Task: estimate the DFT (PBEsol) result for fluorite-type CoSi2 in Fm-3m.
Answer: heat of formation -0.6 eV atom⁻¹
In the lab, CoSi2 (Fm-3m) shows a formation enthalpy of -100 kJ/mol, or -0.36 eV/atom.

Task: estimate the PW91 result for GeSiO4 in F-43m, No. 216 (remark: doubtful: it includes the strain energy of another functional's geometry).
Answer: heat of formation -2.2 eV atom⁻¹